{"compound": "tetragonal Al4InZn3Sr2", "space_group": "P-4m2, tetragonal", "method": "r²SCAN", "absorptive part ε2 of the interband dielectric function averaged from 800 to 2500 nm": 19}
{"compound": "hexagonal YCaS2", "space_group": "P63/mmc, hexagonal", "method": "r²SCAN", "mean Bader charge on calcium atoms [e]": 1.42, "mean Bader charge on yttrium atoms [e]": 1.82, "mean Bader charge on sulfur atoms [e]": -1.62}
{"compound": "RuRh5Pd2", "space_group": "I4/mmm", "method": "r²SCAN", "imaginary dielectric function ε2 (interband only) at 3 eV": 16, "imaginary dielectric function ε2 (interband only) at 5 eV": 3.9}
{"compound": "RuPdGa2", "space_group": "Fm-3m", "system": "99Ru Mössbauer spectrum", "method": "r²SCAN", "Ru IS vs. Ru metal [mm/s]": -0.68, "quadrupole coupling eQV_zz at the Ru site [mm/s]": 0.00}
{"compound": "orthorhombic Pd2TbSi", "space_group": "Pnma, orthorhombic", "method": "r²SCAN", "Tb 5d PDOS per atom integrated over occupied states": 2.1, "EF-referenced center of mass of the occupied Tb 5d partial DOS [eV]": -2.94, "Pd 4d PDOS per atom integrated over occupied states": 9.3, "EF-referenced center of mass of the occupied Pd 4d partial DOS [eV]": -3.75, "Si 3p PDOS per atom integrated over occupied states": 3.0, "EF-referenced center of mass of the occupied Si 3p partial DOS [eV]": -3.59}
{"compound": "rhombohedral ZnRh12V6", "space_group": "R-3, rhombohedral", "method": "r²SCAN", "mean Bader charge on vanadium atoms [e]": 1.14, "mean Bader charge on rhodium atoms [e]": -0.61, "mean Bader charge on zinc atoms [e]": 0.45}
{"compound": "monoclinic C6H16CdN2O11", "space_group": "C2/c, monoclinic", "method": "r2SCAN+rVV10", "G [GPa]": 10.1, "Young's modulus [GPa]": 26.2, "negative ratio of transverse to axial strain": 0.30, "density ρ [g/cm3]": 2.18, "K [GPa]": 18.8, "universal anisotropy index A^U": 1.0}
{"compound": "SmCo2P2", "space_group": "I4/mmm", "method": "r²SCAN", "imaginary dielectric function ε2 (interband only) at 0.5 eV": 24, "imaginary dielectric function ε2 (interband only) at 0.75 eV": 20, "imaginary dielectric function ε2 (interband only) at 1 eV": 18, "imaginary dielectric function ε2 (interband only) at 1.25 eV": 27, "imaginary dielectric function ε2 (interband only) at 1.5 eV": 22, "imaginary dielectric function ε2 (interband only) at 2 eV": 16}